{"compound": "amorphous SiO2 (4.1 OH/nm²)", "system": "etch step (*O)3Si(OH) + HF(g) → (*O)2SiF(OH) + *OH (HF breaking the Si-O back bond), at a site where one Si atom starts bonded to O at 1.59, O at 1.61, O at 1.64, O at 1.65 Å, 1.45 nm² cell", "method": "RPBE//r²SCAN+rVV10", "remark": "not checked against measurements; one patch of a glass that a learned potential made; one site of one small amorphous model; the surface is metastable, as it has a lower form", "adsorption energy of the unreacted molecule (negative = exothermic) [eV]": -0.43, "energy of reaction, separated reactants to product [eV]": 0.32, "reaction energy relative to the separated reactants, at the most favorable site found [eV]": -1.25}
{"compound": "Si(100)-(2×1) passivated with one H per dimer atom (two per dimer)", "system": "etch step (*Si)2(*SiH)SiH + H2O(g) → (*Si)2SiH(OH) + *SiH2 (H2O breaking the Si-Si dimer bond), 1.18 nm² cell", "method": "ωB97M-V//r²SCAN+rVV10", "remark": "not checked against measurements", "adsorption energy of the unreacted molecule (negative = exothermic) [eV]": -0.26, "energy of reaction, separated reactants to product [eV]": -0.85, "reaction energy relative to the separated reactants, at the most favorable site found [eV]": -0.87}